Computed values

compound, symmetry, case, functional, remark, computed E_LUMO − E_HOMO [eV]
Mg4ZrSnO8, "P2/m, No. 10", "bismuth atom occupying a magnesium lattice site (BiMg) (site 2 of 2), 25% Bi", HSE06, -, 0.000
SnSi5, "Fmm2, No. 42", "germanium atom occupying a silicon lattice site (GeSi) (site 6 of 7), 1 in 30", HSE06, doubtful, 0.716